Calculations on PbRuTeO6 in P312 (-1% biaxial strain in the (0001) plane) with r2SCAN meta-GGA (remark: without LO-TO splitting) yield a top zone-centre optical mode of 658 cm^-1.
With HSE06 hybrid DFT, we obtain for MgGa2HfO6 in R3 a computed minimum direct band gap of 5.475 eV.
Calculations on TaO in R-3m (at 8 GPa) with r2SCAN meta-GGA yield a relative change in volume ΔV/V0 of -2.722 %.
Calculations on LaYSc2Au4Al4 in C2/m with HSE06 hybrid DFT yield an atomic volume of 20.7 Å3/atom.
Calculations on MoPt2Au2 in P-3m1 with EAM (force field) (remark: without LO-TO splitting) yield a top zone-centre optical mode of 189 cm^-1.
With DFT (PBEsol), we obtain for Zr3In in Pmmm a D_calc of 7.417 g/cc, an average nearest-neighbor distance of 3.074 Å, an a-axis lattice constant of 3.238 Å, a unit-cell parameter b of 4.066 Å, a c lattice constant of 6.607 Å and a mean In-site bond distance (CN = 12) of 3.136 Å.
With DFT (PBEsol), we obtain for CuSbSn in F-43m a compression modulus of 75 GPa.
With r2SCAN meta-GGA, we obtain for Al4SiGe3P4 in Cm (-1% biaxial strain in the (001) plane) a min. optical phonon freq. at Γ (imag. as negative) of 71.79 cm^-1.
With r2SCAN meta-GGA, we obtain for Nb3WCN2 in Imm2 an atomic volume of 11.8 Å3/atom.
Calculations on Au4PdIn in C2/m with PET-OMat-S (machine-learned potential) yield a min. optical phonon freq. at Γ (imag. as negative) of 53.32 cm^-1.
With DFT (PBEsol), we obtain for In4AlAs5 in I-4m2 an atomic volume of 27.1 Å3/atom.
Calculations on MnCo2Ga3 in P4/mmm with r2SCAN+rVV10 yield a magnetization M of 0.43 μB per atom.